Calculated properties

formula; case; method; remark; result
a-Ta2O5 with an OH site density of 4.7 sites/nm²; "MoCl5 adsorbed on a full inhibitor layer of bis(dimethylamino)dimethylsilane (bound by SiMe2(NMe2)2 + H* → SiC4H12N* + C2H7N; 3.1 per nm²), less one molecule per cell,, simulation cell cross-section 1.27 nm²"; transition-state theory on optB88-vdW//r²SCAN+rVV10; "not checked against measurements; one patch of a glass that a learned potential made; the adsorbed precursor is ionized, so this holds only at about one per cell; the slab has a lower form; with estimated vibrations"; "Arrhenius activation energy of molecular desorption at 400 °C 0.94 eV; log10 of the first-order rate constant for molecular desorption in s⁻¹ at 250 °C 7.5; log10 of the first-order rate constant for molecular desorption in s⁻¹ at 400 °C 9.5; log10 of the first-order rate constant for molecular desorption in s⁻¹ at 550 °C 10.8"
amorphous SiO2 with 4.1 OH per nm²; "MoO2Cl2 adsorbed on a full inhibitor layer of pyridine (bound by pyridine → pyridine*; 2.1 per nm²), less one molecule per cell,, 1.45 nm² cell"; transition-state theory on r²SCAN+rVV10; "not checked against measurements; one patch of a glass that a learned potential made; the slab has a lower form; with estimated vibrations"; "Arrhenius activation energy of molecular desorption at 400 °C 0.95 eV; log10(ν_des / s⁻¹) for desorption of the intact molecule at 400 °C 17.3; log10 of the first-order rate constant for molecular desorption in s⁻¹ at 250 °C 8.1; log10 of the first-order rate constant for molecular desorption in s⁻¹ at 400 °C 10.2; log10 of the first-order rate constant for molecular desorption in s⁻¹ at 550 °C 11.5"
bare Pt(111) slab; "H2O adsorbed on a full inhibitor layer of (dimethylamino)trimethylsilane (bound by SiMe3(NMe2) → SiC5H14N* + ½ H2; 1.8 per nm²), simulation cell cross-section 1.67 nm²"; transition-state theory on r²SCAN+rVV10; this method missed its lab check on layers' densities and losses; "Arrhenius activation energy of molecular desorption at 250 °C 0.33 eV; log10(ν_des / s⁻¹) for desorption of the intact molecule at 250 °C 14.9; log10 of the first-order rate constant for molecular desorption in s⁻¹ at 150 °C 11.0; log10 of the first-order rate constant for molecular desorption in s⁻¹ at 250 °C 11.8; log10 of the first-order rate constant for molecular desorption in s⁻¹ at 350 °C 12.3; log10 of the first-order rate constant for molecular desorption in s⁻¹ at 450 °C 12.6"
NH2/NH-terminated amorphous Si3N4 (4.3 NH2/nm², 4.3 NH/nm²); "WF6 adsorbed on a full inhibitor layer of acetic acid (bound by AcOH + NH2* → C2H3O2* + NH3; 4.3 per nm²), simulation cell cross-section 1.16 nm²"; transition-state theory on HSE06-D3(BJ)//r²SCAN+rVV10; "not checked against measurements; one patch of a glass that a learned potential made; the slab has a lower form; with estimated vibrations"; "Arrhenius activation energy of molecular desorption at 400 °C 0.36 eV; log10 of the first-order rate constant for molecular desorption in s⁻¹ at 250 °C 12.0; log10 of the first-order rate constant for molecular desorption in s⁻¹ at 400 °C 12.8"
bare Ru(0001) slab; "tricarbonyl(trimethylenemethane)ruthenium adsorbed on a full inhibitor layer of (dimethylamino)trimethylsilane (bound by SiMe3(NMe2) → SiC5H14N* + ½ H2; 1.9 per nm²), less one molecule per cell,, simulation cell cross-section 1.57 nm²"; transition-state theory on r²SCAN+rVV10; "not checked against measurements; with estimated vibrations"; "Arrhenius activation energy of molecular desorption at 250 °C 3.92 eV; log10(ν_des / s⁻¹) for desorption of the intact molecule at 250 °C 18.2; log10 of the first-order rate constant for molecular desorption in s⁻¹ at 150 °C -28.6; log10 of the first-order rate constant for molecular desorption in s⁻¹ at 250 °C -19.6; log10 of the first-order rate constant for molecular desorption in s⁻¹ at 350 °C -13.6"
bare W(110) slab; "Mo(CO)6 adsorbed on a full inhibitor layer of acetylacetone (enol) (bound by Hacac → C5H7O2* + ½ H2; 2.7 per nm²), less one molecule per cell,, simulation cell cross-section 1.48 nm²"; transition-state theory on r²SCAN+rVV10; "not checked against measurements; the adsorbed molecule has taken so much charge that it has all but reacted; with estimated vibrations"; "Arrhenius activation energy of molecular desorption at 250 °C 5.49 eV; log10(ν_des / s⁻¹) for desorption of the intact molecule at 250 °C 19.5; log10 of the first-order rate constant for molecular desorption in s⁻¹ at 150 °C -45.9; log10 of the first-order rate constant for molecular desorption in s⁻¹ at 250 °C -33.4; log10 of the first-order rate constant for molecular desorption in s⁻¹ at 350 °C -24.9"
a-HfO2 with an OH site density of 6.7 sites/nm²; ZrCl4 adsorbed, simulation cell cross-section 1.19 nm²; transition-state theory on HSE06-D3(BJ)//r²SCAN+rVV10; "not checked against measurements; includes a surface proton's move; one patch of a glass that a learned potential made"; "Arrhenius activation energy of molecular desorption at 250 °C 2.81 eV; log10 of the first-order rate constant for molecular desorption in s⁻¹ at 150 °C -14.5; log10 of the first-order rate constant for molecular desorption in s⁻¹ at 250 °C -8.1; log10 of the first-order rate constant for molecular desorption in s⁻¹ at 350 °C -3.8; log10 of the first-order rate constant for molecular desorption in s⁻¹ at 450 °C -0.7"
bare Mo(110); "tricarbonyl(trimethylenemethane)ruthenium adsorbed on a full inhibitor layer of aniline (bound by aniline → C6H6N* + ½ H2; 2.6 per nm²), less one molecule per cell,, 1.54 nm² cell"; transition-state theory on r²SCAN+rVV10; "not checked against measurements; the adsorbed molecule has taken so much charge that it has all but reacted; with estimated vibrations"; "Arrhenius activation energy of molecular desorption at 250 °C 5.48 eV; log10(ν_des / s⁻¹) for desorption of the intact molecule at 250 °C 19.8; log10 of the first-order rate constant for molecular desorption in s⁻¹ at 150 °C -45.5; log10 of the first-order rate constant for molecular desorption in s⁻¹ at 250 °C -33.0; log10 of the first-order rate constant for molecular desorption in s⁻¹ at 350 °C -24.5"
bare Cu(111) slab; "RuO4 adsorbed on a full inhibitor layer of trichloro(propyl)silane (bound by Si(nPr)Cl3 → SiC3H7Cl2* + Cl*; 2.0 per nm²), less one molecule per cell,, simulation cell cross-section 1.48 nm²"; transition-state theory on rev-vdW-DF2//r²SCAN+rVV10; "not checked against measurements; with estimated vibrations"; "Arrhenius activation energy of molecular desorption at 250 °C 2.56 eV; log10 of the first-order rate constant for molecular desorption in s⁻¹ at 150 °C -13.5; log10 of the first-order rate constant for molecular desorption in s⁻¹ at 250 °C -7.7; log10 of the first-order rate constant for molecular desorption in s⁻¹ at 350 °C -3.7"
model native oxide of Cu: Cu2O(100), bridging OH coverage 5.6 per nm²; "bis(ethylcyclopentadienyl)ruthenium adsorbed on a full inhibitor layer of (dimethylamino)trimethylsilane (bound by SiMe3(NMe2) + H* → SiC3H9* + C2H7N; 2.8 per nm²), simulation cell cross-section 1.43 nm²"; transition-state theory on r²SCAN+rVV10; "not checked against measurements; with estimated vibrations"; "Arrhenius activation energy of molecular desorption at 250 °C 0.57 eV; log10(ν_des / s⁻¹) for desorption of the intact molecule at 250 °C 18.2; log10 of the first-order rate constant for molecular desorption in s⁻¹ at 150 °C 11.4; log10 of the first-order rate constant for molecular desorption in s⁻¹ at 250 °C 12.8"
hydroxylated monoclinic ZrO2(-111), with 4.5 bridging OH per nm²; MoO2Br2 adsorbed, 1.33 nm² cell; transition-state theory on r²SCAN+rVV10; "not checked against measurements; includes a rearrangement of the surface; the adsorbed molecule has a nearly broken bond"; "Arrhenius activation energy of molecular desorption at 250 °C 2.59 eV; log10(ν_des / s⁻¹) for desorption of the intact molecule at 250 °C 18.1; log10 of the first-order rate constant for molecular desorption in s⁻¹ at 150 °C -12.7; log10 of the first-order rate constant for molecular desorption in s⁻¹ at 250 °C -6.8; log10 of the first-order rate constant for molecular desorption in s⁻¹ at 350 °C -2.8; log10 of the first-order rate constant for molecular desorption in s⁻¹ at 450 °C 0.1"
amorphous InGaZnO4 with 6.9 OH per nm²; "HfCl4 adsorbed on a full inhibitor layer of (dimethylamino)trimethylsilane (bound by SiMe3(NMe2) + H* → SiC3H9* + C2H7N; 3.4 per nm²), less one molecule per cell,, 1.16 nm² cell"; transition-state theory on ωB97M-V//r²SCAN+rVV10; "not checked against measurements; it binds more strongly between the inhibitors; one patch of a glass that a learned potential made; the slab has a lower form; with estimated vibrations"; "Arrhenius activation energy of molecular desorption at 250 °C 0.45 eV; log10 of the first-order rate constant for molecular desorption in s⁻¹ at 150 °C 11.1; log10 of the first-order rate constant for molecular desorption in s⁻¹ at 250 °C 12.1; log10 of the first-order rate constant for molecular desorption in s⁻¹ at 350 °C 12.8"
a-Al2O3 with an OH site density of 7.2 sites/nm²; "W(CO)6 adsorbed on a full inhibitor layer of (dimethylamino)trimethylsilane (bound by SiMe3(NMe2) + H* → SiC3H9* + C2H7N; 2.7 per nm²), simulation cell cross-section 1.11 nm²"; transition-state theory on r²SCAN+rVV10; "not checked against measurements; one patch of a glass that a learned potential made; the slab has a lower form; with estimated vibrations"; "Arrhenius activation energy of molecular desorption at 250 °C 0.52 eV; log10(ν_des / s⁻¹) for desorption of the intact molecule at 250 °C 16.5; log10 of the first-order rate constant for molecular desorption in s⁻¹ at 150 °C 10.3; log10 of the first-order rate constant for molecular desorption in s⁻¹ at 250 °C 11.5; log10 of the first-order rate constant for molecular desorption in s⁻¹ at 350 °C 12.3"
clean TiN(100); MoO2Cl2 adsorbed, simulation cell cross-section 1.16 nm²; transition-state theory on rev-vdW-DF2//r²SCAN+rVV10; not checked against measurements; "Arrhenius activation energy of molecular desorption at 250 °C 4.06 eV; log10 of the first-order rate constant for molecular desorption in s⁻¹ at 150 °C -29.5; log10 of the first-order rate constant for molecular desorption in s⁻¹ at 250 °C -20.3; log10 of the first-order rate constant for molecular desorption in s⁻¹ at 350 °C -14.0; log10 of the first-order rate constant for molecular desorption in s⁻¹ at 450 °C -9.5"
AlN(0001) with θ(NH2) = 0.75 and θ(NH3) = 0.25 per top-layer Al atom; aniline adsorbed, simulation cell cross-section 1.00 nm²; transition-state theory on HSE06-D3(BJ)//r²SCAN+rVV10; "not checked against measurements; the polar slab has an unscreened field"; "Arrhenius activation energy of molecular desorption at 250 °C 0.54 eV; log10 of the first-order rate constant for molecular desorption in s⁻¹ at 150 °C 10.2; log10 of the first-order rate constant for molecular desorption in s⁻¹ at 250 °C 11.5; log10 of the first-order rate constant for molecular desorption in s⁻¹ at 350 °C 12.3; log10 of the first-order rate constant for molecular desorption in s⁻¹ at 450 °C 12.9"